Calculated properties

Within r2SCAN+rVV10, the reaction Al-O + HBr → Al-Br + H-O of one molecule with one Al-O bond in a-Al2O3 (after reaction at one 1.77 Å bond chosen for a low-lying TS, a site with 4 O neighbors on the attacked Al and 3 Al on the leaving O, at 91° and 138° to the bond) (remark: a learned potential made the glass; other bonds change too; the molecule falls apart with no barrier; the attacked bond doesn't fully break) is found to have a Bader charge of the attacked Al of 2.50 e, a Bader charge of the leaving O of -1.51 e, a Bader charge of the molecule's Br of -0.79 e and a Bader charge of the transferred H of 0.62 e.